Crystal & Symmetry & Case & Theory & Result \\
\hline
Ca3ZnAl3Ge2 & P-62m & - & PBEsol & E_f -0.49 eV per atom \\
(100) Fe6Ga2Al surface & C2/m & 5.9 Å slab & r2SCAN+rVV10 & vacuum work function 3.80 eV \\
NiGaO3 & - & thin (001)-oriented layer, approximately 9 Å in thickness, {0001}-oriented in the parent hexagonal frame, indium in place of the outermost gallium & r2SCAN & maximum site-projected spin moment 1.618 Bohr magnetons \\
Cu2CoBr4 & I-42m & - & GW (G0W0@r2SCAN) & theoretical E_gap 2.64 eV \\